gaseous TiH3 (name: titanium trihydride) was studied in CCSD(T)//ωB97X-D3(BJ) (remark: not checked against measurements), where its vertical ionization energy equals 8.70 eV, its adiabatic IP (cation undergoes rearrangement) equals 7.24 eV, its vertical electron affinity equals 0.82 eV, its electron affinity (adiabatic) equals 1.11 eV and its anion vertical electron detachment energy (VEDE) equals 1.38 eV.
Within CCSD(T)//ωB97X-D3(BJ), gaseous ZnEt(NH2) (name: amido(ethyl)zinc) (remark: not checked against measurements) is found to have a vertical ionization energy of 8.92 eV and an adiabatic ionization potential of 8.65 eV.
gaseous Mo(O2CH) (name: (formato)molybdenum) was studied in ωB97M-V//ωB97X-D3(BJ) (remark: not checked against measurements), where its vertical ionization energy equals 7.48 eV, its adiabatic ionization potential equals 6.71 eV and its vertical electron affinity equals 0.66 eV.
gaseous NiMe2 (name: dimethylnickel) was studied in B2GP-PLYP-D3(BJ)//ωB97X-D3(BJ) (remark: not checked against measurements; a ground state's spin is unsure), where its vertical ionization energy equals 8.71 eV.
Within PBE0-D3(BJ)//ωB97X-D3(BJ), gaseous SiOCl (name: chlorooxosilicon) (remark: not checked against measurements) is found to have a vertical ionization energy of 10.35 eV, a vertical electron affinity of 2.48 eV, an electron affinity (adiabatic) of 3.02 eV and an anion vertical electron detachment energy (VEDE) of 3.51 eV.
gaseous YI2 (name: yttrium diiodide) was studied in B2GP-PLYP-D3(BJ)//ωB97X-D3(BJ) (remark: not checked against measurements), where its vertical ionization energy equals 6.50 eV, its adiabatic ionization potential equals 6.45 eV and its electron affinity (adiabatic) equals 1.71 eV.
gaseous Zn(allyl)Me (name: (allyl)(methyl)zinc) was studied in r2SCAN-D4//ωB97X-D3(BJ) (remark: not checked against measurements), where its vertical ionization energy equals 8.04 eV and its adiabatic ionization potential equals 7.63 eV.
Within CCSD(T)//ωB97X-D3(BJ), gaseous ZrMe (name: methylzirconium) (remark: not checked against measurements; a ground state's spin is unsure; spin-contaminated) is found to have a vertical ionization energy of 6.29 eV, an adiabatic ionization potential of 6.28 eV, a vertical electron affinity of 0.63 eV and an electron affinity (adiabatic) of 0.69 eV.